{"compound": "Ti3AlC2", "space_group": "P63/mmc", "system": "+1.5% uniaxial strain along [0001]", "method": "WC", "DOS near EF (about ±0.4 eV) [states/eV per atom]": 0.334, "E_strained − E_unstrained [meV/atom]": 2.501, "stress along the uniaxial loading direction (positive for tension) [GPa]": 4.157}
{"compound": "MnP-type NiSi", "space_group": "Pnma", "method": "PBE+SOC", "DOS near EF (about ±0.4 eV) [states/eV per atom]": 0.267}
{"compound": "orthorhombic ReTeMoO9", "space_group": "Amm2", "method": "r2SCAN", "remark": "doubtful", "DOS near EF (about ±0.4 eV) [states/eV per atom]": 0.041}
{"compound": "cubic zinc manganese telluride (ZnMn2Te4)", "space_group": "Fd-3m", "method": "PBE", "DOS near EF (about ±0.4 eV) [states/eV per atom]": 0.478, "near-EF spin polarization [%]": 41.96, "maximum atom-resolved spin moment [Bohr magnetons]": 3.682}
{"compound": "monoclinic Si5C7", "space_group": "Cm", "system": "biaxially strained by +1% in the (010) plane", "method": "PBEsol", "DOS near EF (about ±0.4 eV) [states/eV per atom]": 0.103, "E_strained − E_unstrained [meV/atom]": 2.745, "direction-averaged in-plane stress σip (positive for tension) [GPa]": 4.011}
{"compound": "trigonal Ta2W4CN5", "space_group": "P3m1", "method": "PBE", "DOS near EF (about ±0.4 eV) [states/eV per atom]": 0.366}
{"compound": "monoclinic Sb4P3I3", "space_group": "Pm", "system": "under 3 GPa", "method": "PBEsol", "DOS near EF (about ±0.4 eV) [states/eV per atom]": 0.257}
{"compound": "Li2NbSe2", "space_group": "P-4m2", "system": "P-4m2 order with 33% unlike pairs", "method": "PBEsol", "DOS near EF (about ±0.4 eV) [states/eV per atom]": 0.767, "energy difference ΔE with respect to the P-4m2 arrangement having 67% dissimilar-atom pairs [meV/atom]": 15.23}
{"compound": "trigonal SnSTe", "space_group": "P3m1", "method": "PBE", "DOS near EF (about ±0.4 eV) [states/eV per atom]": 0.456}
{"compound": "trigonal W3NbS4Te4", "space_group": "P3m1", "system": "biaxially strained by +1.2% in the (0001) plane", "method": "r2SCAN+D3(BJ)", "remark": "doubtful", "DOS near EF (about ±0.4 eV) [states/eV per atom]": 0.224}
{"compound": "monoclinic ordered Hf0.25Ti0.75Si", "space_group": "Pm", "method": "WC", "DOS near EF (about ±0.4 eV) [states/eV per atom]": 0.392}
{"compound": "rhombohedral calcium cobalt oxide (CaCo4O8)", "space_group": "R-3m", "system": "-1% uniaxial deformation along [0001]", "method": "PBE", "remark": "doubtful", "DOS near EF (about ±0.4 eV) [states/eV per atom]": 0.553}
{"compound": "trigonal HfTiTa2Nb2C6", "space_group": "P3m1", "system": "ε = +2.4% along [0001], all other strain components zero", "method": "r2SCAN+SOC", "DOS near EF (about ±0.4 eV) [states/eV per atom]": 0.296}
{"compound": "orthorhombic hafnium niobium oxide (Hf3NbO8)", "space_group": "Amm2", "system": "-3% uniaxial deformation along [010]", "method": "PBE", "remark": "doubtful: the average over energy may be far from the value at the Fermi level itself, and can even change the other way", "DOS near EF (about ±0.4 eV) [states/eV per atom]": 0.309}
{"compound": "monoclinic ordered W0.5Mo0.5Te2", "space_group": "Pm", "system": "[010]–[001] shear strain: +4.5%", "method": "r2SCAN", "DOS near EF (about ±0.4 eV) [states/eV per atom]": 0.273}
{"compound": "YVSe2Te2", "space_group": "P-6m2", "method": "optB88-vdW", "DOS near EF (about ±0.4 eV) [states/eV per atom]": 0.735, "maximum atom-resolved spin moment [Bohr magnetons]": 1.536}
{"compound": "trigonal lead germanide (PbGe15)", "space_group": "P3m1", "method": "PBE", "DOS near EF (about ±0.4 eV) [states/eV per atom]": 0.083}
{"compound": "orthorhombic MnFe2Pd4Pt5 intermetallic", "space_group": "Pmm2", "method": "LDA", "DOS near EF (about ±0.4 eV) [states/eV per atom]": 1.022, "near-EF spin polarization [%]": -20.61, "maximum atom-resolved spin moment [Bohr magnetons]": 3.543}
{"compound": "orthorhombic ordered Si3.5Ge1.5C2", "space_group": "Imm2", "system": "biaxially strained by +3% in the (001) plane", "method": "PBE", "DOS near EF (about ±0.4 eV) [states/eV per atom]": 0.132}
{"compound": "hexagonal hafnium tantalum aluminum carbide (HfTaAl3C4)", "space_group": "P-6m2", "method": "LDA", "DOS near EF (about ±0.4 eV) [states/eV per atom]": 0.133}
{"compound": "orthorhombic hafnium zirconium tantalum oxide (Hf2ZrTaO8)", "space_group": "Amm2", "method": "PBE", "remark": "doubtful: the average over energy may be far from the value at the Fermi level itself, and can even change the other way", "DOS near EF (about ±0.4 eV) [states/eV per atom]": 0.326}
{"compound": "W2MoReS8", "space_group": "P-6m2", "method": "PBE+D3(BJ)", "DOS near EF (about ±0.4 eV) [states/eV per atom]": 0.253}
{"compound": "trigonal NbSi7C8", "space_group": "P3m1", "system": "+3% biaxial strain in (0001), no Poisson relaxation", "method": "GFN1-xTB (tight binding)", "DOS near EF (about ±0.4 eV) [states/eV per atom]": 0.207}
{"compound": "hexagonal Hf3Ti2Ga3 intermetallic", "space_group": "P63/mcm", "system": "biaxially strained by +1.6% in the (0001) plane", "method": "r2SCAN", "remark": "doubtful", "DOS near EF (about ±0.4 eV) [states/eV per atom]": 0.684, "near-EF spin polarization [%]": -10.66}